Simulation summary

PBEsol on HSE06 geometries run on m-HfO2, Cu_i–Ba_Hf pair, charge +1, spin 1, about C1 symmetry, nucleus: Ba with 8 O at 2.38 to 3.25 Å, part of the defect, 3.16 Å from the atom with the most spin (remark: the isotropic part lacks core polarization) finished: isotropic ¹³⁷Ba hyperfine coupling a = 40.0 MHz, anisotropic ¹³⁷Ba hyperfine parameter b (A∥ = a + 2b) = 17.4 MHz